Calculated properties

According to DFT (PBEsol), the band of the O-H stretch of weakly hydrogen-bonded OH bonded to Ga and Si (one mode per cell) at the reacting site before the step Ga-O-H* + HfCl4 → Ga-O-HfCl3* + HCl (earlier: GaMe3 binds at O-H and loses Me as CH4, then H2O replaces the grafted group's Me with OH, releasing CH4 (twice)) on Q³ α-cristobalite SiO₂(101) surface (4.9 SiOH nm⁻²) (simulation cell of 1.6 nm²) (remark: not checked against measurements; another conformer than in r2SCAN+rVV10) has an IIR per cell (E ⊥ surface) of 9.2 km/mol.
According to r2SCAN meta-GGA, an O atom (bonded to 3 Ga; 3.32 Å from the defect) at an O vacancy (charge 0; the missing O was bonded to 4 Ga; nearest metals Ga at 1.5 Å, Ga at 2.0 Å, Ga at 2.3 Å, Ga at 2.4 Å and Ga at 3.3 Å) in amorphous In-Ga oxide (In:Ga = 1:5) (remark: such values missed their lab check; a learned potential made the glass; the sign means little, as η is near 1) has a ¹⁷O QCC (C_Q) of 5.19 MHz and an asymmetry parameter of the nuclear quadrupole interaction of 0.97.
According to r2SCAN meta-GGA, missing O atom near the interface of a Si₄O₅N₂ film on Si(001) (1.3 Å into the Si from interface 2, total charge 0, reaction: Si-Si + H2 → Si-H + H-Si) (remark: one path at one site in one model; not checked against measurements) has an activation barrier in the forward direction of 0.99 eV, a back-reaction barrier, Eb,rev of 1.44 eV and a ΔE_rxn of -0.45 eV.
At the TASK on r²SCAN geometries level, chlorine-doped ZnSe (F-43m) with a dopant concentration of 6.9×10²⁰ atoms/cm³ (3.12% of the selenium replaced) (neutral dopants arranged periodically, fixed undoped r2SCAN cell, without spin-orbit interaction) (remark: not checked against measurements) shows a relative band velocity at EF (doped/undoped, with the dopant-array band-folding correction) of 0.98, an unfolded-band spectral weight at kF of 93 %, a Cl band character at EF of 2.6 % and a replaced-atom character of the undoped band at the Fermi surface of 1.7 %.
According to r²SCAN+rVV10, a neutral Y atom on Al's site in AlN (0001̄) surface, H-covered (θ(H) = 3/4 of atop sites, 1.00 nm² surface cell) (remark: this method missed its lab check; includes a rearrangement of the surface) has a segregation energy from the sixth atomic layer to the fourth atomic layer (negative if favourable) of -0.35 eV.
At the transition-state theory with Eckart tunneling on CCSD(T)//ωB97X-D3(BJ) level, the gas-phase reaction BCl(OH)₂ + H₂O → B(OH)₃ + HCl (remark: the same calculation in ωB97M-V missed its lab check on rates) shows a log10 of the bimolecular rate constant in cm³/(molecule·s) at 100 °C (high-pressure limit) of -21.3, a log10 of the bimolecular rate constant in cm³/(molecule·s) at 200 °C (high-pressure limit) of -19.6, a log10 of the bimolecular rate constant in cm³/(molecule·s) at 300 °C (high-pressure limit) of -18.4 and a log10 of the bimolecular rate constant in cm³/(molecule·s) at 400 °C (high-pressure limit) of -17.6.
At the rev-vdW-DF2 level, the band of the antisymmetric C-H stretch of CH3 bonded to C (2 modes per cell) at the reacting site after the step O-H* + Ru(EtCp)2 → O-Ru(EtCp)* + EtCpH on surface-hydroxylated α-Al₂O₃(0001) with bridge-bonded OH at an areal density of 15.3 nm⁻² (simulation cell of 1.4 nm²) (remark: such values missed their lab check in r2SCAN+rVV10; the product may have lower forms) shows an intensity-weighted harmonic frequency ΣI_iω_i/ΣI_i of 3001 1/cm.
According to r²SCAN+rVV10, a shorted capacitor of wurtzite AlN (0001) between RuAl(110) electrodes (8 cation planes thick, CsCl-type RuAl strained to fit the film, abrupt single-domain model, polarized from bottom to top, with one N vacancy in the outermost layer at the bottom interface, one per 83 Å², neutral cell, planes counted from the interface that the polarization points away from) (remark: not checked against measurements; the electrode is strained by up to 6.2%; an electrode reconstructed) has a defect-induced band-edge shift in cation plane 1 (referenced to EF) of 0.00 eV, a defect-induced band-edge shift in cation plane 2 (referenced to EF) of 0.02 eV, a defect-induced band-edge shift in cation plane 3 (referenced to EF) of 0.03 eV, a defect-induced band-edge shift in cation plane 4 (referenced to EF) of 0.04 eV, a defect-induced band-edge shift in cation plane 5 (referenced to EF) of 0.05 eV and a defect-induced band-edge shift in cation plane 6 (referenced to EF) of 0.06 eV.
According to HSE06 hybrid DFT, a hydrogen interstitial adjacent to substitutional indium on the hafnium site (Hᵢ–In_{Hf}) in monoclinic hafnium oxide (spin magnetic moments of 1 and 0 μB in charge states +1 and 0, respectively) (remark: such values missed their lab check) has an effective phonon energy ħΩ in charge state +1, along the +1/0 configuration coordinate of 28 meV, a structural relaxation energy of the q = 0 state from the atomic positions of the q = +1 state of 1.54 eV, a S (q = 0, from the q = +1 geometry) of 43, an effective phonon energy ħΩ in charge state 0, along the +1/0 configuration coordinate of 32 meV and a luminescence band width at 0 K for capture of an electron by the defect with charge +1 of 0.63 eV.
According to RPBE, Zn substituting for Al at the Σ5 (310)[001] symmetric tilt grain boundary in θ-CuAl2 (boundary loaded with 1.1 solute atoms per nm²) (remark: not checked against measurements; may include another fault beside the boundary) has an E_seg (best site, relative to the matching site in bulk CuAl₂, negative if bound) of -0.17 eV.
According to RPBE//rev-vdW-DF2, atomic Rh adsorbed on Al/Rh-terminated RhAl(110) precovered with 3.0 I per nm² (A = 1.01 nm²) (remark: the same calculation in rev-vdW-DF2 missed its lab check on clean surfaces) has a ΔEf (reference: Rh(s)) of 0.49 eV and a coverage-induced change in adsorption energy from the clean surface (positive if weaker) of -0.27 eV.
According to r²SCAN molecular dynamics, the recoil ejection of O from the surface of initially clean Ge(100)-p(2×2) (asymmetric dimers) with 3.1 O/nm² added (individual trajectory of oxygen recoiling perpendicularly outward from 0.13 Å below the slab's highest atom, initial kinetic energy 7.963 eV, 2 O–Ge bonds to the surface, 0 K, 1.28 nm² cell) has an atomic-sphere magnetic moment of the O at t = 66.34 fs of 1.28 μ_B and an atomic-sphere magnetic moment of the O at t = 86.48 fs of 1.36 μ_B.